transition-state theory on rev-vdW-DF2//r2SCAN+rVV10 predicts that the reaction SiC3H9* + Cl* → SiC2H6Cl* + CH3* at a full inhibitor layer of chlorotrimethylsilane (bound by SiMe3Cl → SiC3H9* + Cl*; 2.2 per nm²) on bare TiN(100) slab (1.78 nm² supercell) (remark: r2SCAN+rVV10 missed its lab check on layers' densities and losses; with estimated vibrations) has an Arrhenius activation energy in the forward direction at 250 °C of 0.95 eV, a decadic logarithm of the rate constant for the forward step in s⁻¹ at 250 °C of 4.3 and a log10 of the site-normalized forward reaction rate in s⁻¹ at 250 °C, treating the reaction as irreversible of 4.3.